{"compound": "LuAsTe", "space_group": "P4/nmm", "method": "MACE-MPA-0 (machine-learned potential)", "atomic volume [Å³ per atom]": 24.3}
{"compound": "NbZnF6", "space_group": "P312", "method": "DFT-PBEsol", "remark": "without LO-TO splitting", "highest optical phonon frequency at Γ [cm^-1]": 596}
{"compound": "Ag2CO3", "space_group": "P21/m", "system": "at 4 GPa", "method": "DFT-r2SCAN", "B0 [GPa]": 94}
{"compound": "K2HOCl", "space_group": "P21/m", "method": "r2SCAN+D3(BJ)", "remark": "doubtful: it includes the strain energy of another functional's geometry", "formation energy from the elements [eV/atom]": -1.80}
{"compound": "NbTaSc2Ge2", "space_group": "P-4m2", "method": "DFT-HSE06", "calculated bandgap [eV]": 0.00}
{"compound": "Al4Ir6VTa", "space_group": "I4/mmm", "system": "-1.2% uniaxial strain parallel to [001]", "method": "DFT (LDA)", "D(E) averaged from about 0.4 eV below to about 0.4 eV above EF [states/eV per atom]": 0.381}
{"compound": "AgOsY2C", "space_group": "P4/mmm", "method": "DFT (LDA)", "D(E) averaged from about 0.2 eV below to about 0.2 eV above EF [states/eV per atom]": 0.433}
{"compound": "Ta3Li2", "space_group": "I4/mmm", "method": "DFT-HSE06", "lowest Γ-point phonon frequency excluding acoustic modes (imaginary reported as negative) [cm^-1]": 90.39}
{"compound": "Y2RuMg", "space_group": "P4/mmm", "method": "DFT-PBEsol", "remark": "without LO-TO splitting", "highest optical phonon frequency at Γ [cm^-1]": 199}
{"compound": "YSeO", "space_group": "Cmce", "method": "DFT-r2SCAN", "density ρ [g/cm^3]": 5.648, "average nearest-neighbor distance [Å]": 2.300, "lattice parameter a [Å]": 12.77, "lattice constant b [Å]": 5.825, "unit-cell edge length c [Å]": 5.814, "average first-shell bond length around the Se site [Å]": 2.376}
{"compound": "PbCsCO3F", "space_group": "P-6m2", "method": "vdW-DF-cx", "calculated Eg (direct) [eV]": 3.604}
{"compound": "KIrTe2", "space_group": "P-3m1", "method": "HISS", "atomic volume [Å³ per atom]": 27.9}